DFT results

We ran PBEsol ΔSCF on r²SCAN+rVV10 geometries on a surface F atom (bonded to 2 Al; 1.3 Å below the surface's top heavy atom; one of 2 alike) of amorphous Al2O3 with a surface fluorine density of 7.2 nm⁻² (remark: its lab check passed, but had no case like this; one small patch, and a learned potential made the glass; the surface is metastable, as it has a lower form) and found that its E_B(F 1s) (E_vac = 0, calibrated to one experimental line) is 693.23 eV.